Calculated properties

With HSE06 hybrid DFT, we obtain for ScPdCu3Ni (space group R3m) an E_f of -0.4 eV atom⁻¹.

Calculations on the lithium titanium rhodium silicide LiTiRhSi (space group F-43m, #216) with DFT (PBEsol) yield an E_f of -0.8 eV atom⁻¹.

Calculations on CaMg3H4N4 (space group P2, #3) with vdW-DF-cx yield an E_f of -0.8 eV atom⁻¹.

Calculations on the sodium aluminum sulfide NaAlS2 (space group I-4m2, #119) with DFT-LDA (remark: doubtful: it includes the strain energy of another functional's geometry) yield an E_f of -1.2 eV atom⁻¹.

Calculations on the strontium indium sulfide SrIn2S4 (space group I422, #97) with PET-MAD-S 1.6+D3(BJ) (machine-learned potential) yield an E_f of -1.3 eV atom⁻¹.

With r2SCAN meta-GGA, we obtain for the Hf-Cu-Ru-Rh compound Hf8CuRuRh2 (space group I4/mmm, #139) an E_f of -0.5 eV atom⁻¹.

Calculations on the potassium lithium titanium selenide K2Li2TiSe4 (space group C222, #21) with DFT (PBEsol) yield an E_f of -1.2 eV atom⁻¹.

With r2SCAN+rVV10, we obtain for the lithium cobalt tin sulfide Li2CoSnS4 (space group I-42m, #121) an E_f of -1.0 eV atom⁻¹.

Calculations on the iron sulfide Fe5S4 (space group I4/m, #87) with r2SCAN meta-GGA yield an E_f of -0.4 eV atom⁻¹.

Calculations on the lanthanum gold cadmium germanide LaAuCdGe2 (space group I-4m2, #119) with r2SCAN meta-GGA yield an E_f of -0.5 eV atom⁻¹.

Calculations on the strontium zinc oxide SrZnO2 (space group P3121, #152) with r2SCAN meta-GGA yield an E_f of -2.3 eV atom⁻¹.

With HSE06 hybrid DFT, we obtain for the Rh-Al compound Rh3Al (space group Pm-3m, #221) an E_f of -0.6 eV atom⁻¹.